Task: estimate the r2SCAN+D3(BJ) result for triclinic CH3N3O2S (P-1, No. 2) (uniaxially strained by +3% along [001], zero transverse strain).
Answer: strain energy E_s 0.537 meV atom⁻¹ and uniaxial stress (+ tensile, − compressive) 0.488 GPa

Task: estimate the rVV10 result for C4H20B4Cl2N2O6 (P-1) (+0.8% uniaxial strain along [010]).
Answer: strain energy E_s 0.080 meV atom⁻¹ and uniaxial stress (+ tensile, − compressive) 0.186 GPa

Q: What does PBEsol give for manganese aluminum boride MAB phase (uniaxially strained by +2% along [001], zero transverse strain)?
A: The net spin moment is 0.17 μ_B/atom.

Task: estimate the PET-OMat-S (machine-learned potential) result for trigonal Mo2Ta3CN4 (P3m1, No. 156).
Answer: minimum optical phonon frequency ω_min at the Γ point (imaginary modes negative) 77.59 cm⁻¹